PBE0-D3(BJ) on r2SCAN+rVV10 geometries gives one NH3 molecule in organosilicate glass (SiCOH) with one methyl group to three Si (modelled as Si30C10O55H30) (at one cell's bottleneck, in a ring of 10 Si and 10 O atoms, centred 0.9 Å from the nearest atom of the undisturbed glass, closest contact H to O 2.10 Å) (remark: not checked against measurements; the glass is a bond-switching model; a lower path may be missing) a permeation activation energy EP (maximum along the most favorable pathway through the glass, measured from the free gas) of 0.37 eV and a diffusion barrier (highest point on the lowest-barrier path through the glass, relative to the lowest-energy site) of 0.79 eV. PBE0-D3(BJ) on r2SCAN+rVV10 geometries gives one HF molecule in amorphous SiBCN with 8 at.% H (Si28B24N54C8H10 model) (diffusion bottleneck in a single cell, its center 2.46 Å from the closest atom of the guest-free glass, closest contact d(H–C) = 1.97 Å) (remark: not checked against measurements; the glass is a bond-switching model; for the intact gas, which may also react with the glass; the gas reacts beyond the saddle) a permeation activation energy EP (maximum along the most favorable pathway through the glass, measured from the free gas) of -0.14 eV and a diffusion barrier (highest point on the lowest-barrier path through the glass, relative to the lowest-energy site) of 0.62 eV. PBE0-D3(BJ) on r2SCAN+rVV10 geometries gives one N2 molecule in amorphous HfO2 (at one cell's bottleneck, centred 1.68 Å from the nearest atom of the undisturbed glass, closest contact N to O 1.74 Å) (remark: not checked against measurements; a learned potential made the glass; for the intact gas, which may also react with the glass; the gas reacts beyond the saddle; the gas is partly an ion, which semilocal DFT favours; a lower path may be missing) a permeation activation energy EP (maximum along the most favorable pathway through the glass, measured from the free gas) of 5.20 eV and a diffusion barrier (highest point on the lowest-barrier path through the glass, relative to the lowest-energy site) of 4.61 eV. r2SCAN on r2SCAN+rVV10 geometries gives one H2O molecule in amorphous Si4O5N2 (at one cell's bottleneck, in a ring of 6 Si, 3 N and 3 O atoms, centred 1.77 Å from the nearest atom of the undisturbed glass, closest contact H to N 1.87 Å) (remark: not checked against measurements; a learned potential made the glass; for the intact gas, which may also react with the glass) a permeation activation energy EP (maximum along the most favorable pathway through the glass, measured from the free gas) of 0.66 eV and a diffusion barrier (highest point on the lowest-barrier path through the glass, relative to the lowest-energy site) of 1.05 eV. r2SCAN on r2SCAN+rVV10 geometries gives one CO molecule in Si32C16O48H32 supercell representing OSG (SiCOH) with one CH2 bridge per three oxygen bridges (at one cell's bottleneck, in a ring of 8 Si, 2 C and 6 O atoms, centred 1.32 Å from the nearest atom of the undisturbed glass, closest contact O to H 2.35 Å) (remark: not checked against measurements; the glass is a bond-switching model; the top is approximate, as no saddle converged) a permeation activation energy EP (maximum along the most favorable pathway through the glass, measured from the free gas) of 0.73 eV and a diffusion barrier (highest point on the lowest-barrier path through the glass, relative to the lowest-energy site) of 0.81 eV. r2SCAN+rVV10 predicts that one H2 molecule in borophosphosilicate glass (Si28B6P4O75, B:P:Si = 3:2:14) (one cell's bottleneck, 5 Si/1 B/1 P/7 O ring, center 2.27 Å from nearest pristine-glass atom, min. contact 2.39 Å (H–O)) (remark: not checked against measurements; the glass is a bond-switching model; one of the path's saddles is unconfirmed, so the barrier may be too low) has a permeation activation energy EP (maximum along the most favorable pathway through the glass, measured from the free gas) of 0.17 eV, a diffusion barrier (highest point on the lowest-barrier path through the glass, relative to the lowest-energy site) of 0.30 eV and a zero-point contribution to the permeation barrier of 0.11 eV. rev-vdW-DF2 on r2SCAN+rVV10 geometries gives one Ar atom in borosilicate glass with a 4:15 molar ratio of boron to silicon (model composition Si30B8O72) (in the ring of 8 Si, 3 B and 11 O forming one cell's limiting constriction, whose centre lies 1.92 Å from the nearest atom of the undistorted network, shortest contact 2.67 Å for Ar···O) (remark: not checked against measurements; the glass is a bond-switching model) a permeation activation energy EP (maximum along the most favorable pathway through the glass, measured from the free gas) of 1.03 eV and a diffusion barrier (highest point on the lowest-barrier path through the glass, relative to the lowest-energy site) of 1.23 eV. rev-vdW-DF2 on r2SCAN+rVV10 geometries predicts that one Ar atom in HfSiO4 (amorphous) (in the ring of 3 Hf, 4 Si and 7 O forming one cell's limiting constriction, whose centre lies 1.53 Å from the nearest atom of the undistorted network, shortest contact 2.58 Å for Ar···O) (remark: not checked against measurements; a learned potential made the glass) has a permeation activation energy EP (maximum along the most favorable pathway through the glass, measured from the free gas) of 2.28 eV and a diffusion barrier (highest point on the lowest-barrier path through the glass, relative to the lowest-energy site) of 2.45 eV.